At the r2SCAN level, triclinic HfO$_{5}$Sc$_{2}$ (P$\bar{1}$) shows an E$_{form}$ of -3.8 eV per atom. At the r2SCAN level, tetragonal MgRh$_{2}$Zr (P4/mmm) shows an E$_{form}$ of -0.8 eV per atom. According to r2SCAN, orthorhombic N$_{2}$ScTc (Pnma) has an E$_{form}$ of -1.1 eV per atom. At the r2SCAN level, triclinic Ru$_{7}$Ta$_{6}$ (P$\bar{1}$) shows an E$_{form}$ of -0.4 eV per atom. According to r2SCAN, orthorhombic BaHfPbZr$_{5}$ (Cmcm) has an E$_{form}$ of -0.1 eV per atom. According to HSE06, NiHfW3O12 (P213) has an E$_{form}$ of -2.3 eV per atom. According to r2SCAN, HfAl2Si (I-4m2) has an E$_{form}$ of -0.4 eV per atom. According to r2SCAN, triclinic Al$_{4}$Cu$_{6}$Se$_{16}$Zn$_{7}$ (P1) has an E$_{form}$ of -0.7 eV per atom. At the r²SCANh level, triclinic Mg$_{23}$N$_{16}$Pb (P1) shows an E$_{form}$ of -0.8 eV per atom. At the r2SCAN level, orthorhombic B$_{2}$LuOs$_{2}$ (Fddd) shows an E$_{form}$ of -0.5 eV per atom. At the r2SCAN level, BaPr2NiO5 (barium praseodymium nickel oxide) (P4/mbm) shows an E$_{form}$ of -2.9 eV per atom. At the r2SCAN level, AuNTi$_{2}$ MAX phase shows an E$_{form}$ of -1.2 eV per atom. At the r2SCAN level, Ho2LuRu2Si3 (Cmcm) shows an E$_{form}$ of -0.9 eV per atom. According to r²SCAN+rVV10, SbAs7S6 (Pm) has an E$_{form}$ of -0.1 eV per atom. At the r2SCAN level, orthorhombic CoNi$_{2}$O$_{6}$ (Pnnm) shows an E$_{form}$ of -0.9 eV per atom. According to r2SCAN, cubic ordered IrGa$_{0.75}$Al$_{0.25}$ (Im$\bar{3}$m) has an E$_{form}$ of -0.6 eV per atom.